| Formula | System | Functional | Remark | Integrated IR absorption intensity per cell, polarised along the surface normal [km/mol] |
|---|---|---|---|---|
| OH-terminated α-cristobalite SiO2(101) with 4.9 single Si-OH groups per nm² | band of the twist of CH2 bonded to two C (mixed with the rock of CH3 bonded to C; one mode per cell) at the reacting site before the step O-Ru(EtCp)* + N2H4 → O-Ru(NHNH2)* + EtCpH (earlier: Ru(EtCp)(dmpd) binds at O-H and loses dmpd as Hdmpd; dmpd = 2,4-dimethylpentadienyl), lateral cell size 1.6 nm² | r2SCAN+rVV10 | not checked against measurements | 0.0 |